[r2SCAN+rVV10] Ti₆Sn₄W₃MoO₃₂ (P1, #1): shear modulus of elasticity = 47 GPa, Young's modulus E = 124 GPa